{"formula": "HfTi2CN2", "sg": "I4/mmm, tetragonal", "case": "Se_{C}, 1 in 5", "xc": "r2SCAN+rVV10", "remark": "doubtful: it includes the strain energy of another functional's geometry", "substitution energy [eV]": 3.67}
{"formula": "WMoTe4", "sg": "Pmmn", "xc": "LDA", "theoretical lowest direct band-gap energy E_dir [eV]": 0.806}
{"formula": "alpha-Ge (001)", "case": "4.3 Å film, hydrogen-capped", "xc": "r2SCAN", "theoretical bandgap [eV]": 2.63}
{"formula": "MnS", "sg": "I-4m2, tetragonal", "case": "neutral N_{i}, 32-atom cell", "xc": "r2SCAN", "net spin magnetisation per cell [Bohr magnetons]": 1, "maximum local spin moment [Bohr magnetons]": 4.129}
{"formula": "GaInBAs3", "sg": "P3m1, trigonal", "case": "neutral Ga_{In}, 24-atom cell", "xc": "PBE", "mean outward relaxation of the nearest neighbours around the defect [angstrom]": -0.118, "largest displacement magnitude among host-lattice atoms [angstrom]": 0.198}
{"formula": "Ga3PAs2", "sg": "P3m1, trigonal", "case": "neutral V_{Ga} (site 6 of 6), 36-atom cell", "xc": "PBE", "theoretical ε(lowest unoccupied) − ε(highest occupied) [eV]": 0.000}
{"formula": "AsSbSeTe2", "sg": "R3m", "case": "sheet, 2 layers", "xc": "PBE+D3(BJ)", "ionization energy [eV]": 4.73}
{"formula": "CoFeB", "sg": "Fmmm, orthorhombic", "xc": "PBEsol", "enthalpy of formation [eV per atom]": -0.34}
{"formula": "hcp Ni (0001)", "sg": "P63/mmc, hexagonal", "case": "4.0 Å film", "xc": "PBE", "workfunction [eV]": 5.08, "experimental value": "Ni (phase not stated): work function = 5.15 eV (thermionic)"}
{"formula": "BiSb3Se2Te4", "sg": "Pm", "case": "sheet, 2 layers", "xc": "PBE+D3", "remark": "doubtful", "electron affinity [eV]": 3.25}
{"formula": "RhCo", "sg": "P-6m2", "xc": "PBEsol", "D(E) averaged from about 0.2 eV below to about 0.2 eV above EF [states/eV per atom]": 1.218, "mean Fermi speed [10⁵ m/s]": 3.381, "spin polarisation near the Fermi level [%]": -3.88, "G_Hill [GPa]": 125.2, "E_Hill [GPa]": 320.5, "second-order elastic constant C11 [GPa]": 435.9}
{"formula": "MoTaS2Se2", "sg": "P3m1, trigonal", "case": "As_{S} (next to 3 Mo), under -1.5% of biaxial strain in the (0001) plane, 1 in 8", "xc": "rev-vdW-DF2", "remark": "doubtful: it includes the strain energy of another functional's geometry", "substitution energy [eV]": 2.08}
{"formula": "1T-SnSe2", "sg": "P-3m1, trigonal", "xc": "PBE+D3(BJ)", "enthalpy of formation [eV per atom]": -0.38, "experimental value": "formation enthalpy = -124.7 kJ/mol (298 K)"}
{"formula": "Sn2S3Se", "sg": "Pm", "case": "sheet, 3 layers", "xc": "HSEsol", "remark": "doubtful", "electron affinity [eV]": 5.08}
{"formula": "ZrTe5", "sg": "Cmcm, orthorhombic", "case": "2D sheet, 1 layer", "xc": "PBE+D3(BJ)", "enthalpy of formation [eV per atom]": -0.38}
{"formula": "AlIn3Sc2N6", "case": "(010) surface slab, about 10 Å thick (on the ordered crystal's own axes)", "xc": "rSCAN", "electron affinity [eV]": 3.50}